Crystal & Symmetry & Functional & Remark & Energy of mixing from NaInO2 and LiInO2 in the I-42d structure [meV/atom] \\
\hline
ordered Na$_{0.5}$Li$_{0.5}$InO$_2$ & I$\bar{4}$ & PBEsol & doubtful: the cell and its end members may not have kept one structure & 19.80 \\